According to r²SCAN, the (201̄) surface of monoclinic ZrFe₅Si₃ (zirconium iron silicide) in P2₁/m has a WF of 4.0 eV.
At the r²SCAN level, the (121) surface of triclinic Zr₆ZnO (zirconium zinc oxide) in P1̄ shows a WF of 3.9 eV.
At the r²SCAN level, a hollandite V₄KO₈(100) slab shows a WF of 3.7 eV.
At the r²SCAN level, the (110) surface of tetragonal NaTlBi₂ intermetallic in P4/mmm shows a WF of 3.6 eV.
At the r²SCAN level, the (10-14) surface of YHfN2 in R-3m shows a WF of 1.6 eV.
At the r²SCAN level, the (1̄11) surface of triclinic TiV₅ intermetallic in P1̄ shows a WF of 4.8 eV.
At the r²SCAN level, the (103) surface of tetragonal LaCo₂Ge₂ (lanthanum cobalt germanide) in I4/mmm shows a WF of 3.9 eV.
At the r²SCAN level, the (221) surface of orthorhombic Mn₃Ir₅ intermetallic in Cmmm shows a WF of 5.0 eV.
According to r²SCAN, the (211) surface of A15 V3Ir in Pm-3n has a WF of 4.3 eV.
At the r²SCAN level, a hexagonal Ti₁₀Si₃As₃(101̄2) slab in P6̄2m shows a WF of 4.1 eV.
At the r²SCAN level, the (10-10) surface of Ti3Nb3Sn2 in R32 shows a WF of 3.9 eV.
At the GGA-PBEsol level, a CsCl-type BeTi(210) slab shows a WF of 4.0 eV.
According to r²SCAN, the (013) surface of orthorhombic TaCoSi (tantalum cobalt silicide) in Pnma (spin-restricted) has a WF of 4.5 eV.
At the r²SCAN level, the (113) surface of tetragonal Sc₂IrIn₈ intermetallic in P4/mmm shows a WF of 4.2 eV.
According to r²SCAN, the (112̄3) surface of rhombohedral Rh₂Ge₃ (rhodium germanide) in R3̄c has a WF of 4.5 eV.
According to r²SCAN, the (112) surface of tetragonal HfZn₂Sn intermetallic in P4/mmm has a WF of 4.1 eV.
According to r2SCAN+rVV10, the (112) surface of orthorhombic MnFe₂B₄ (manganese iron boride) in Immm has a WF of 5.1 eV.
At the r²SCAN level, the (131) surface of TaB in Cmcm shows a WF of 3.7 eV. Experimentally, TaB (Cmcm) has a work function of 2.89 eV.
At the r²SCAN level, the (021) surface of orthorhombic TiCu₃ intermetallic in Pmmn shows a WF of 4.4 eV.
According to r²SCAN, the (112̄0) surface of hexagonal Y₁₀NiAl₃ intermetallic in P6₃/mmc has a WF of 3.5 eV.
According to r²SCAN, the (11-21) surface of SmCo4Cu in P-6m2 has a WF of 3.8 eV.
At the r²SCAN level, the (103) surface of Zr2Si in I4/mcm shows a WF of 3.6 eV.
At the r²SCAN level, the (201) surface of orthorhombic V₄C₃ (vanadium carbide) in Cmmm shows a WF of 4.2 eV.
At the GGA-PBEsol level, the (211) surface of cubic Cr₃Ge (chromium germanide) in Pm3̄n (spin-restricted) shows a WF of 4.5 eV.
According to r²SCAN, a MgZn2-type Tc₂Sc(213̄0) slab has a WF of 3.9 eV.
According to r²SCAN, the (112̄0) surface of rhombohedral Fe₂Co₂Al intermetallic in R3̄m has a WF of 4.8 eV.
At the r²SCAN level, a Heusler TiCo₂Si(331) slab shows a WF of 3.9 eV.
According to r²SCAN, the (210) surface of cubic Ti₂VIn intermetallic in Fm3̄m has a WF of 4.0 eV.
According to r²SCAN, the (118) surface of tetragonal Fe₄Pt intermetallic in I4/mmm has a WF of 4.1 eV.
At the r²SCAN level, the (210) surface of cubic Mo₃Ir intermetallic in Pm3̄n shows a WF of 4.5 eV.
At the r²SCAN level, the (110) surface of orthorhombic MnFeP₂ (manganese iron phosphide) in Pmc2₁ shows a WF of 5.2 eV.
According to r²SCAN, the (001) surface of Sr2IrN2 in I4/mmm has a WF of 1.6 eV.